{"compound": "iridium (Ir)", "space_group": "Fm-3m, cubic", "system": "freestanding 0.19 nm (100) film, 1 monolayer, 300 K, transport along [011]", "method": "PBEsol on rescaled r2SCAN geometries", "remark": "not checked against measurements; the relaxation wasn't fully converged; functionals differ widely on its moments", "G_ball/W [G₀/nm]": 11.0, "G_ballistic/A [×10¹⁵ S/m²]": 4.45, "ratio of ballistic conductance per cross-sectional area to that of the bulk": 2.18, "conductivity ratio σ/σ_bulk assuming equal, constant relaxation times": 1.83, "relative contribution of the majority spin channel to the total ballistic conductance [%]": 45}